First-principles data

Na4H3F (P4/mmm) was studied in GGA-PBEsol (remark: without LO-TO splitting), where its highest phonon wavenumber at q = 0 (without LO–TO splitting) equals 895 cm^-1. Within GGA-PBEsol, rhombohedral LaAlO3 (R-3c) (ε = +3% along [0001], all other strain components zero) is found to have a total (electronic + ionic) dielectric constant of 34. In the lab, unstrained LaAlO3 (R-3c) shows a static permittivity of 24.1 (single crystal, K11 and K33 about equal, at 145 GHz).